{"compound": "YIrZn4", "space_group": "F-43m, #216", "method": "r²SCAN shifted to the HSE06 gap", "direct absorption at 589 nm [per μm]": 42, "efficiency of an ideal solar cell 0.5 μm thick by direct absorption [%]": 23.8}
{"compound": "double perovskite Ba2ErRuO6", "method": "r²SCAN shifted to the HSE06 gap", "direct absorption at 589 nm [per μm]": 0.00, "efficiency of an ideal solar cell 0.5 μm thick by direct absorption [%]": 5.9}
{"compound": "Sr12Bi4PN3", "space_group": "Im-3m", "method": "r²SCAN shifted to the HSE06 gap+SOC", "direct absorption at 589 nm [per μm]": 21, "efficiency of an ideal solar cell 0.5 μm thick by direct absorption [%]": 16.1}
{"compound": "ZnV4S8", "space_group": "F-43m, #216", "method": "r²SCAN shifted to the HSE06 gap", "direct absorption at 589 nm [per μm]": 31, "efficiency of an ideal solar cell 0.5 μm thick by direct absorption [%]": 29.4}
{"compound": "double perovskite Ba2MnMoO6", "space_group": "Fm-3m, #225", "method": "r²SCAN+U shifted to the HSE06 gap", "direct absorption at 589 nm [per μm]": 0.00, "efficiency of an ideal solar cell 0.5 μm thick by direct absorption [%]": 7.2}
{"compound": "K2InNpO6", "space_group": "Fm-3m, #225", "method": "r²SCAN shifted to the HSE06 gap+SOC", "direct absorption at 589 nm [per μm]": 0.00, "efficiency of an ideal solar cell 0.5 μm thick by direct absorption [%]": 9.4}
{"compound": "Rb4Pa3US12", "space_group": "Im-3m, #229", "method": "r²SCAN+rVV10 shifted to the HSE06 gap", "direct absorption at 589 nm [per μm]": 10, "efficiency of an ideal solar cell 0.5 μm thick by direct absorption [%]": 26.7}
{"compound": "Cs2ReI6", "space_group": "Fm-3m, #225", "method": "r²SCAN+rVV10 shifted to the HSE06 gap", "direct absorption at 589 nm [per μm]": 0.057, "efficiency of an ideal solar cell 0.5 μm thick by direct absorption [%]": 14.2}